{"compound": "Ca2C2At", "space_group": "No. 15", "method": "r²SCAN", "bare plasma frequency ω_pl [eV]": 2.18, "r.m.s. Fermi speed [×10⁵ m/s]": 2.78, "ρ_0λ product [×10⁻¹⁶ Ω m²]": 31.1, "min. plasma freq. [eV]": 1.52, "maximum Drude plasma frequency [eV]": 2.50, "resistivity scaling figure of merit ρλ for the best axis [×10⁻¹⁶ Ω m²]": 25.3}
{"compound": "Chevrel-phase Mo3Te4", "method": "r²SCAN", "bare plasma frequency ω_pl [eV]": 0.98, "r.m.s. Fermi speed [×10⁵ m/s]": 1.90, "ρ_0λ product [×10⁻¹⁶ Ω m²]": 108, "min. plasma freq. [eV]": 0.67, "maximum Drude plasma frequency [eV]": 1.10, "resistivity scaling figure of merit ρλ for the best axis [×10⁻¹⁶ Ω m²]": 90.6}
{"compound": "La8Rh5Ir intermetallic", "space_group": "No. 82", "method": "r²SCAN", "bare plasma frequency ω_pl [eV]": 2.24, "r.m.s. Fermi speed [×10⁵ m/s]": 2.45, "ρ_0λ product [×10⁻¹⁶ Ω m²]": 27.2, "min. plasma freq. [eV]": 2.21, "maximum Drude plasma frequency [eV]": 2.29, "resistivity scaling figure of merit ρλ for the best axis [×10⁻¹⁶ Ω m²]": 26.0}
{"compound": "cerium magnesium germanide Ce6Mg23Ge", "space_group": "No. 225", "method": "r²SCAN", "bare plasma frequency ω_pl [eV]": 2.03, "r.m.s. Fermi speed [×10⁵ m/s]": 2.37, "ρ_0λ product [×10⁻¹⁶ Ω m²]": 32.1, "current spin polarization [%]": 5}
{"compound": "MgZrGa", "space_group": "I4/mmm", "method": "r²SCAN", "bare plasma frequency ω_pl [eV]": 3.98, "r.m.s. Fermi speed [×10⁵ m/s]": 5.74, "ρ_0λ product [×10⁻¹⁶ Ω m²]": 18.2, "min. plasma freq. [eV]": 2.36, "maximum Drude plasma frequency [eV]": 4.58, "resistivity scaling figure of merit ρλ for the best axis [×10⁻¹⁶ Ω m²]": 13.8}
{"compound": "Ti2Ni9Cu intermetallic", "space_group": "No. 123", "method": "r²SCAN", "bare plasma frequency ω_pl [eV]": 3.02, "r.m.s. Fermi speed [×10⁵ m/s]": 2.52, "ρ_0λ product [×10⁻¹⁶ Ω m²]": 15.8, "min. plasma freq. [eV]": 2.08, "maximum Drude plasma frequency [eV]": 3.40, "resistivity scaling figure of merit ρλ for the best axis [×10⁻¹⁶ Ω m²]": 12.2}
{"compound": "VW6Mo intermetallic", "space_group": "No. 65", "method": "r²SCAN", "bare plasma frequency ω_pl [eV]": 6.79, "r.m.s. Fermi speed [×10⁵ m/s]": 8.47, "ρ_0λ product [×10⁻¹⁶ Ω m²]": 9.61, "min. plasma freq. [eV]": 6.72, "maximum Drude plasma frequency [eV]": 6.86, "resistivity scaling figure of merit ρλ for the best axis [×10⁻¹⁶ Ω m²]": 9.38}
{"compound": "silver gallium telluride Ag4GaTe5", "space_group": "No. 87", "method": "r2SCAN+rVV10", "bare plasma frequency ω_pl [eV]": 4.50, "r.m.s. Fermi speed [×10⁵ m/s]": 6.26, "ρ_0λ product [×10⁻¹⁶ Ω m²]": 15.9, "min. plasma freq. [eV]": 4.28, "maximum Drude plasma frequency [eV]": 4.92, "resistivity scaling figure of merit ρλ for the best axis [×10⁻¹⁶ Ω m²]": 13.9}
{"compound": "WPd6Ga intermetallic", "space_group": "No. 123", "method": "r²SCAN", "bare plasma frequency ω_pl [eV]": 3.17, "r.m.s. Fermi speed [×10⁵ m/s]": 3.36, "ρ_0λ product [×10⁻¹⁶ Ω m²]": 18.7, "min. plasma freq. [eV]": 2.55, "maximum Drude plasma frequency [eV]": 3.44, "resistivity scaling figure of merit ρλ for the best axis [×10⁻¹⁶ Ω m²]": 15.5}
{"compound": "YIrPdIn intermetallic", "space_group": "No. 216", "method": "r²SCAN", "bare plasma frequency ω_pl [eV]": 5.40, "r.m.s. Fermi speed [×10⁵ m/s]": 6.82, "ρ_0λ product [×10⁻¹⁶ Ω m²]": 11.7}
{"compound": "strontium calcium manganese oxide Sr2Ca6Mn8O23", "space_group": "No. 25", "method": "r2SCAN+U", "bare plasma frequency ω_pl [eV]": 2.04, "r.m.s. Fermi speed [×10⁵ m/s]": 4.91, "ρ_0λ product [×10⁻¹⁶ Ω m²]": 63.6, "min. plasma freq. [eV]": 1.02, "maximum Drude plasma frequency [eV]": 3.22, "resistivity scaling figure of merit ρλ for the best axis [×10⁻¹⁶ Ω m²]": 27.5}
{"compound": "nickel rhodium zinc carbide Ni2RhZnC", "space_group": "No. 123", "method": "r²SCAN", "bare plasma frequency ω_pl [eV]": 3.74, "r.m.s. Fermi speed [×10⁵ m/s]": 2.94, "ρ_0λ product [×10⁻¹⁶ Ω m²]": 11.4, "min. plasma freq. [eV]": 3.54, "maximum Drude plasma frequency [eV]": 4.12, "resistivity scaling figure of merit ρλ for the best axis [×10⁻¹⁶ Ω m²]": 9.06}
{"compound": "CaScTaIr2 intermetallic", "space_group": "No. 119", "method": "r²SCAN", "bare plasma frequency ω_pl [eV]": 2.89, "r.m.s. Fermi speed [×10⁵ m/s]": 3.05, "ρ_0λ product [×10⁻¹⁶ Ω m²]": 21.0, "min. plasma freq. [eV]": 2.67, "maximum Drude plasma frequency [eV]": 3.29, "resistivity scaling figure of merit ρλ for the best axis [×10⁻¹⁶ Ω m²]": 16.1}
{"compound": "lanthanum indium telluride La3InTe2", "space_group": "No. 71", "method": "r2SCAN+rVV10", "bare plasma frequency ω_pl [eV]": 2.11, "r.m.s. Fermi speed [×10⁵ m/s]": 4.44, "ρ_0λ product [×10⁻¹⁶ Ω m²]": 50.4, "min. plasma freq. [eV]": 1.76, "maximum Drude plasma frequency [eV]": 2.28, "resistivity scaling figure of merit ρλ for the best axis [×10⁻¹⁶ Ω m²]": 41.8}
{"compound": "TaRuRhCu intermetallic", "space_group": "No. 216", "method": "r²SCAN", "bare plasma frequency ω_pl [eV]": 4.67, "r.m.s. Fermi speed [×10⁵ m/s]": 3.40, "ρ_0λ product [×10⁻¹⁶ Ω m²]": 9.21}
{"compound": "TiV2Re3 intermetallic", "space_group": "No. 123", "method": "r²SCAN", "bare plasma frequency ω_pl [eV]": 5.75, "r.m.s. Fermi speed [×10⁵ m/s]": 6.22, "ρ_0λ product [×10⁻¹⁶ Ω m²]": 9.90, "min. plasma freq. [eV]": 5.39, "maximum Drude plasma frequency [eV]": 5.92, "resistivity scaling figure of merit ρλ for the best axis [×10⁻¹⁶ Ω m²]": 9.56}
{"compound": "scandium indium carbide Sc3InC2", "space_group": "No. 194", "method": "r²SCAN", "bare plasma frequency ω_pl [eV]": 3.71, "r.m.s. Fermi speed [×10⁵ m/s]": 6.48, "ρ_0λ product [×10⁻¹⁶ Ω m²]": 31.1, "min. plasma freq. [eV]": 0.64, "maximum Drude plasma frequency [eV]": 4.52, "resistivity scaling figure of merit ρλ for the best axis [×10⁻¹⁶ Ω m²]": 21.5}
{"compound": "LiPdCd", "space_group": "P3m1", "method": "r²SCAN", "bare plasma frequency ω_pl [eV]": 6.35, "r.m.s. Fermi speed [×10⁵ m/s]": 9.54, "ρ_0λ product [×10⁻¹⁶ Ω m²]": 12.2, "min. plasma freq. [eV]": 6.09, "maximum Drude plasma frequency [eV]": 6.47, "resistivity scaling figure of merit ρλ for the best axis [×10⁻¹⁶ Ω m²]": 11.6}
{"compound": "Ca5LaTe6", "space_group": "C2/m", "method": "r2SCAN+rVV10", "bare plasma frequency ω_pl [eV]": 2.53, "r.m.s. Fermi speed [×10⁵ m/s]": 5.66, "ρ_0λ product [×10⁻¹⁶ Ω m²]": 44.2, "min. plasma freq. [eV]": 2.43, "maximum Drude plasma frequency [eV]": 2.62, "resistivity scaling figure of merit ρλ for the best axis [×10⁻¹⁶ Ω m²]": 41.5}
{"compound": "scandium rhodium antimonide Sc4Rh7Sb6", "space_group": "No. 229", "method": "r²SCAN", "bare plasma frequency ω_pl [eV]": 2.47, "r.m.s. Fermi speed [×10⁵ m/s]": 2.93, "ρ_0λ product [×10⁻¹⁶ Ω m²]": 24.5}
{"compound": "strontium iridium copper arsenide Sr2Ir3CuAs4", "space_group": "No. 115", "method": "r²SCAN", "bare plasma frequency ω_pl [eV]": 3.97, "r.m.s. Fermi speed [×10⁵ m/s]": 4.70, "ρ_0λ product [×10⁻¹⁶ Ω m²]": 15.9, "min. plasma freq. [eV]": 2.34, "maximum Drude plasma frequency [eV]": 4.57, "resistivity scaling figure of merit ρλ for the best axis [×10⁻¹⁶ Ω m²]": 12.1}
{"compound": "PdBe12", "space_group": "I4/mmm", "method": "r²SCAN", "bare plasma frequency ω_pl [eV]": 3.97, "r.m.s. Fermi speed [×10⁵ m/s]": 6.21, "ρ_0λ product [×10⁻¹⁶ Ω m²]": 20.9, "min. plasma freq. [eV]": 3.59, "maximum Drude plasma frequency [eV]": 4.63, "resistivity scaling figure of merit ρλ for the best axis [×10⁻¹⁶ Ω m²]": 15.7}
{"compound": "YAu5", "space_group": "P-62m", "method": "r²SCAN", "bare plasma frequency ω_pl [eV]": 5.71, "r.m.s. Fermi speed [×10⁵ m/s]": 6.87, "ρ_0λ product [×10⁻¹⁶ Ω m²]": 13.0, "min. plasma freq. [eV]": 5.10, "maximum Drude plasma frequency [eV]": 6.77, "resistivity scaling figure of merit ρλ for the best axis [×10⁻¹⁶ Ω m²]": 10.2}
{"compound": "YZr2Zn2", "space_group": "Cmcm", "method": "r²SCAN", "bare plasma frequency ω_pl [eV]": 2.48, "r.m.s. Fermi speed [×10⁵ m/s]": 2.60, "ρ_0λ product [×10⁻¹⁶ Ω m²]": 22.7, "min. plasma freq. [eV]": 1.71, "maximum Drude plasma frequency [eV]": 2.99, "resistivity scaling figure of merit ρλ for the best axis [×10⁻¹⁶ Ω m²]": 16.2}